- W2SiGe (P2/m): PET-OMAD-S (machine-learned potential) bulk modulus K 198 GPa
- tetragonal SrCdAg5 (I-4m2): r²SCAN ΔH_f -0.17 eV per atom